DFT results

When YO in R-3m is calculated with DFT-r2SCAN, the volume is 18 Å³/atom.